First-principles data

optB86b-vdW predicts that a bilayer of SnSSe (Se-Sn-S from the bottom) on SnSSe (S-Sn-Se from the bottom) sliding from AbC AcB to AbC BaC stacking (sites lettered from the bottom, anions in capitals) (remark: the same calculation in r2SCAN+rVV10 missed its lab check; sensitive to the choice of valence shells) has a width of a shear domain wall (Frenkel-Kontorova model) of 3.30 nm.